V3B2 (vanadium boride) (space group P4/mbm), Ag incorporated on the vanadium sublattice (6-fold site), 1 in 18; MS1 (remark: doubtful: it includes the strain energy of another functional's geometry); substitution energy: 4.50 eV